Calculated properties

1. tetragonal SrHf₃O₆ (space group P4/mmm): r²SCAN+rVV10 cell volume per atom 13.5 Å3/atom